DFT results

Q: What does PBEsol give for LiMgN (P42/mmc)?
A: The formation energy is -0.66 eV/atom.

Task: estimate the PBEsol result for B replacing C (next to 3 Si and 1 Ti) in TiSiC2 (P3m1) (6.25% B-doped).
Answer: calculated gap between filled and empty levels 0.113 eV